{"formula": "rhombohedral RbZn2BO3H2", "sg": "#155", "xc": "HSE06@PBE", "theoretical bandgap energy [eV]": 5.6}
{"formula": "Na2TaSbO6", "sg": "R-3", "xc": "LDA", "theoretical bandgap energy [eV]": 2.7}